DFT results

InGa5P5Sb (P3m1) by DFT-r2SCAN => volumetric mass density 4.553 g/cm3, average nearest-neighbor distance 2.400 Å, unit cell dimension a 3.974 Å, lattice parameter c 19.74 Å, mean distance between the phosphorus site and the 4 closest atoms 2.424 Å
In5Ga2N7 (R3m) by DFT-r2SCAN => volumetric mass density 6.690 g/cm3, average nearest-neighbor distance 2.071 Å, unit cell dimension a 3.432 Å, lattice parameter c 59.24 Å, mean distance between the nitrogen site and the 4 closest atoms 2.108 Å
HfNiSn (P6_3/mmc) by DFT-r2SCAN => volumetric mass density 11.32 g/cm3, average nearest-neighbor distance 2.705 Å, unit cell dimension a 4.442 Å, lattice parameter c 6.107 Å, mean distance between the hafnium site and the 14 closest atoms 2.995 Å; vs measured: HfNiSn (AgAsMg type, F-43m): density 10.5 g/cm³ (powder, X-ray density)
TiVTaS6 (P3m1) by rVV10 => volumetric mass density 4.552 g/cm3, average nearest-neighbor distance 2.442 Å, unit cell dimension a 3.384 Å, lattice parameter c 17.37 Å, mean distance between the vanadium site and the 6 closest atoms 2.403 Å
HfPdGe2 (P4/mmm) by DFT-r2SCAN => volumetric mass density 10.72 g/cm3, average nearest-neighbor distance 2.820 Å, unit cell dimension a 4.217 Å, lattice parameter c 3.745 Å, mean distance between the germanium site and the 12 closest atoms 2.874 Å
BaSr2CdTe4 (P2/m) by DFT-r2SCAN => volumetric mass density 5.216 g/cm3, average nearest-neighbor distance 3.240 Å, unit cell dimension a 8.214 Å, lattice parameter b 4.674 Å, lattice parameter c 8.274 Å, conventional unit cell angle β 110.4 degrees
HfZrPtS6 (P3m1) by r2SCAN+rVV10 => volumetric mass density 5.695 g/cm3, average nearest-neighbor distance 2.498 Å, unit cell dimension a 3.610 Å, lattice parameter c 16.97 Å, mean distance between the zirconium site and the 6 closest atoms 2.553 Å
Y5Sc3O4 (C2) by DFT-r2SCAN => volumetric mass density 4.813 g/cm3, average nearest-neighbor distance 2.290 Å, unit cell dimension a 6.540 Å, lattice parameter b 10.39 Å, lattice parameter c 6.539 Å, conventional unit cell angle β 91.80 degrees
Ta2Nb3V (R-3m) by DFT-r2SCAN => volumetric mass density 10.87 g/cm3, average nearest-neighbor distance 2.777 Å, unit cell dimension a 5.355 Å, lattice parameter c 12.77 Å, mean bond length at the V site for 6-fold coordination 2.630 Å, mean bond length at the Nb site for 6-fold coordination 2.662 Å
BiAsOS2 (Ima2) by DFT-PBEsol => volumetric mass density 6.371 g/cm3, average nearest-neighbor distance 2.291 Å, unit cell dimension a 5.361 Å, lattice parameter b 6.912 Å, lattice parameter c 10.24 Å
Hf4GaPC2 (P-6m2) by DFT-r2SCAN => volumetric mass density 11.09 g/cm3, average nearest-neighbor distance 2.417 Å, unit cell dimension a 3.354 Å, lattice parameter c 12.90 Å, mean distance between the gallium site and the 12 closest atoms 3.137 Å
BaCdCu2Zn (I-4m2) by DFT-r2SCAN => volumetric mass density 6.770 g/cm3, average nearest-neighbor distance 2.760 Å, unit cell dimension a 4.440 Å, lattice parameter c 11.01 Å, mean distance between the copper site and the 5 closest atoms 2.643 Å